Computed values

r2SCAN molecular dynamics gives the recoil ejection of SiF from the surface of initially clean asymmetric-dimer Si(100)-p(2×2) with F added to a coverage of 3.4 × 10¹⁴ atoms/cm² (COM kick to SiF along the outward normal, E_recoil = 8.549 eV, 3 Si-Si bonds to slab, group's Si at depth 1.52 Å from topmost atom, A_cell = 1.18 nm², T = 0 K, one run) a magnetic moment within the SiF's atomic spheres (at 108.12 fs) of 0.15 μB, a magnetic moment within the SiF's atomic spheres (at 137.54 fs) of 0.20 μB and a magnetic moment within the SiF's atomic spheres (at 176.77 fs) of 0.25 μB.